TiNbIn2 [P4/mmm, tetragonal] was studied in PET-OMAD-S (machine-learned potential), where its volume equals 19 Å³ per atom.
Ti4AuIn3 [P4/mmm, tetragonal] was studied in WC, where its volume equals 18 Å³ per atom.
Within SevenNet-0 (machine-learned potential), ordered La3As1.5P0.5 [Cm, monoclinic] (uniaxial [100] strain of +1.5%) is found to have a volume of 33 Å³ per atom.
W3SnS6Se2 [P3m1, trigonal] was studied in rVV10, where its volume equals 20 Å³ per atom.